DFT results

When Ti4RhIr3 intermetallic (I4/mmm) is calculated with r2SCAN, the nearest neighbours (Ti–Ir) is 2.68 Å and the nearest neighbours (Ti–Rh) is 2.69 Å.
We ran r2SCAN on TaIr2Zn intermetallic (Pmmm) and found that its mean Bader basin volume (Ta) is 11.9 Å³, its mean Bader basin volume (Ir) is 18.5 Å³ and its mean Bader basin volume (Zn) is 10.5 Å³.
When Ba6NiPd2 intermetallic (C2/m) is calculated with r2SCAN+rVV10, the electrons per atom (filled shells, Ba 5p) is 6.0, the band centre from the Fermi level (filled shells, Ba 5p) is -14.23 eV, the electrons per atom (filled shells, Ni 3d) is 9.2, the band centre from the Fermi level (filled shells, Ni 3d) is -1.39 eV, the electrons per atom (filled shells, Pd 4d) is 9.7 and the band centre from the Fermi level (filled shells, Pd 4d) is -3.01 eV.
When AgSbSe2 (I41/amd) is calculated with HSE06, the theoretical band gap with spin-orbit coupling is 0.00 eV. Measurements on AgSbSe2 (Fm-3m) find a band gap of 0.58 eV (298 K).
When Ag3AsSe4 (Pmn21) is calculated with r2SCAN+rVV10 shifted to the HSE06 gap, the theoretical onset above band gap is 0.12 eV, the onset of direct absorption at 10 per μm is 1.89 eV, the direct absorption at 589 nm is 21 per μm and the efficiency of an ideal solar cell 0.5 μm thick by direct absorption is 26.5 %.
When Rb3HgCl5 (rubidium mercury chloride) (I4/mcm) is calculated with r2SCAN+rVV10, the electron effective mass is 0.84 m_e.
We ran r2SCAN on Ru5Ir3 intermetallic (Pmm2) and found that its reflectance (450 nm) is 72 %, its reflectance (550 nm) is 69 %, its reflectance (633 nm) is 67 % and its reflectance (650 nm) is 66 %.
We ran r2SCAN on K3CeAc3O8 (potassium cerium actinium oxide) (R-3m) and found that its r2SCAN gap without the coupling is 2.67 eV.
When CaFeZrNbO7 (C2/c) is calculated with r2SCAN+U shifted to the HSE06 gap, the refractive index at long wavelengths is 2.14, the electronic permittivity is 4.58, the refractive index at 589 nm is 2.21, the birefringence at long wavelengths is 0.070, the birefringence at 589 nm is 0.075 and the Abbe number is 23.
We ran r2SCAN on Ba14SrIr intermetallic (Imm2) and found that its net spin moment (with spin-orbit coupling) is 0.20 μB per formula unit.
When Sr4Hf3ZrO12 (strontium hafnium zirconium oxide) (P-1) is calculated with r2SCAN, the energy above hull is 0.0 meV/atom, the cohesive energy is 6.94 eV/atom, the density is 7.08 g/cm³ and the formation energy with spin-orbit coupling is -3.635 eV/atom.
We ran r2SCAN on Mg3Cu4Ga4 intermetallic (Immm) and found that its permittivity at 633 nm (ε1) is -21 and its permittivity at 633 nm (ε2) is 23.